DFT results

4H-SiC in P63mc, P migration by the vacancy mechanism, path: the lowest for long-range travel within one plane, on Si's site, paired with a vacancy of Si, charge +1; HSE06 hybrid DFT (remark: a change of spin could lower the barrier; not checked against measurements); diffusion energy barrier 6.28 eV